r2SCAN+rVV10 gives one H2 molecule on free-standing graphene with a four-atom hole (one C and its three neighbours) (remark: r2SCAN+rVV10 missed its lab check on the few such cases measured) a permeation TS energy (gas-phase reference) of 1.05 eV, a physical adsorption energy (negative = energetically favorable) of -0.052 eV and a through-plane migration barrier (physisorbed state → TS) of 1.10 eV.

r2SCAN+rVV10 predicts that one H2 molecule on free-standing pristine monolayer 1H-WS2 (remark: r2SCAN+rVV10 missed its lab check on the few such cases measured; the gas bonds to the opening on its way, and may stay there; the molecule splits and forms again on the way) has a permeation TS energy (gas-phase reference) of 5.30 eV.